According to BLYP, a neutral missing Sc atom in Sc6InN7 (R-3) (28-atom cell) (remark: doubtful: the moment doesn't fit the electron count, so bands are partly filled on this k-mesh) has a net spin magnetization integrated over the cell of 1.511 Bohr magnetons and a maximum local spin moment of 0.356 Bohr magnetons.